Calculated properties

chalcopyrite AgAlS2 was studied in SCAN (remark: doubtful: it includes the strain energy of another functional's geometry), where its formation energy per atom equals -0.92 eV atom⁻¹. copper silver indium telluride (CuAgIn2Te4) in No. 6 ((2+2) SL) was studied in PET-OMat-S (machine-learned potential), where its formation energy per atom equals -0.24 eV atom⁻¹. VFe2Pt2 in C2/m was studied in MACE-MPA-0 (machine-learned potential), where its formation energy per atom equals -0.30 eV atom⁻¹. ordered CaSn2Se1.5S1.5 in No. 13 ((2+2) SL) was studied in hybrid DFT (HSE06), where its formation energy per atom equals -0.96 eV atom⁻¹. Within DFT (LDA), Y4PdPtAl2 in Pmm2 (1 + 1 superlattice) (remark: doubtful: it includes the strain energy of another functional's geometry) is found to have a formation energy per atom of -0.71 eV atom⁻¹. Ti4MnCr intermetallic in No. 67 ((2+2) SL) was studied in PET-OMat-S (machine-learned potential), where its formation energy per atom equals -0.09 eV atom⁻¹. Within OFR2, Ge2Po2TeS in P-1 (2 + 2 superlattice) (remark: doubtful: it includes the strain energy of another functional's geometry) is found to have a formation energy per atom of -0.01 eV atom⁻¹. Pd2AlCu in Pmmm (3 + 3 superlattice) was studied in SG4, where its formation energy per atom equals -0.57 eV atom⁻¹. CoNiPdInSb in No. 26 ((2+2) SL) was studied in DFT (r2SCAN) (remark: doubtful: it includes the strain energy of another functional's geometry), where its formation energy per atom equals -0.12 eV atom⁻¹. CsAuHgTeSe in No. 51 ((2+2) SL) was studied in DFT (PBEsol), where its formation energy per atom equals -0.46 eV atom⁻¹. DyCo2BC in No. 107 was studied in DFT (r2SCAN), where its formation energy per atom equals -0.37 eV atom⁻¹. aluminum yttrium carbide (AlY3C) in No. 221 was studied in DFT (PBEsol), where its formation energy per atom equals -0.45 eV atom⁻¹.